Computed values

| formula | case | method | remark | molecular adsorption energy (negative if bound) [eV] |
|---|---|---|---|---|
| bare (110) face of tungsten | HfI4 adsorbed on a full inhibitor layer of acetic acid (bound by AcOH → C2H3O2* + ½ H2; 7.4 per nm²), in-plane cell area 1.48 nm² | optB88-vdW//r²SCAN+rVV10 | not checked against measurements | -0.64 |
| a-Si3N4 with 4.3 NH2/nm² and 4.3 NH/nm² | SiH4 adsorbed, in-plane cell area 1.16 nm² | ωB97M-V//r²SCAN+rVV10 | not checked against measurements; one patch of a glass that a learned potential made; the slab has a lower form | -0.42 |
| bare (0001) face of ruthenium | HfCl4 adsorbed on a full inhibitor layer of thiophene (bound by thiophene → C4H4S*; 2.5 per nm²), less one molecule per cell,, in-plane cell area 1.57 nm² | r²SCAN+rVV10 | not checked against measurements | -1.83 |
| amorphous Si2N2O surface model with NH2, OH and NH groups at respective areal densities of 1.7, 3.4 and 3.4 nm⁻² | SnCl4 adsorbed, in-plane cell area 1.18 nm² | rev-vdW-DF2//r²SCAN+rVV10 | not checked against measurements; one patch of a glass that a learned potential made; the slab has a lower form | -1.11 |